{"compound": "cubic CsK2", "space_group": "Fd-3m", "system": "isolated Cu solute atom", "method": "DFT (PBEsol)", "solution energy of Cu [eV]": 1.74, "dissolution energy of copper at saturation [eV]": 1.74, "misfit volume of Cu [Å³]": -112.4, "heat of solution at saturation minus that from the element [eV]": 0.00}
{"compound": "monoclinic Nb4WCN4", "space_group": "C2", "system": "isolated Cu solute atom", "method": "r2SCAN meta-GGA", "solution energy of Cu [eV]": 2.57, "dissolution energy of copper at saturation [eV]": 2.57, "misfit volume of Cu [Å³]": -2.2, "heat of solution at saturation minus that from the element [eV]": 0.00}
{"compound": "LaB2C2", "space_group": "P4/mbm", "system": "dilute Cu solute", "method": "r2SCAN meta-GGA", "solution energy of Cu [eV]": 2.44, "dissolution energy of copper at saturation [eV]": 2.46, "misfit volume of Cu [Å³]": 13.2, "heat of solution at saturation minus that from the element [eV]": 0.02}
{"compound": "W5Si3", "space_group": "P4/nmm", "system": "dilute Cu solute", "method": "r2SCAN meta-GGA", "solution energy of Cu [eV]": 1.10, "dissolution energy of copper at saturation [eV]": 1.10, "misfit volume of Cu [Å³]": -0.3, "heat of solution at saturation minus that from the element [eV]": 0.00}
{"compound": "hexagonal W2B3", "space_group": "P6_3/mmc", "system": "isolated Cu solute atom", "method": "r2SCAN meta-GGA", "solution energy of Cu [eV]": 1.59, "dissolution energy of copper at saturation [eV]": 1.59, "misfit volume of Cu [Å³]": -2.0, "heat of solution at saturation minus that from the element [eV]": 0.00}
{"compound": "LuCo2B2", "space_group": "I4/mmm", "system": "dilute Cu solute", "method": "r2SCAN meta-GGA", "solution energy of Cu [eV]": 0.84, "dissolution energy of copper at saturation [eV]": 0.88, "misfit volume of Cu [Å³]": -1.8, "heat of solution at saturation minus that from the element [eV]": 0.04}
{"compound": "tetragonal MoC", "space_group": "P4_2mc", "system": "isolated Cu solute atom", "method": "r2SCAN meta-GGA", "solution energy of Cu [eV]": 3.92, "dissolution energy of copper at saturation [eV]": 3.92, "misfit volume of Cu [Å³]": -1.5, "heat of solution at saturation minus that from the element [eV]": 0.00}